Computed values

DFT-HSE06 run on InGaAl2Se6 (space group P1) (remark: doubtful: it includes the strain energy of another functional's geometry) finished: mixing energy relative to GaAlSe3 and InAlSe3 in the Cc structure = 2.352 meV atom⁻¹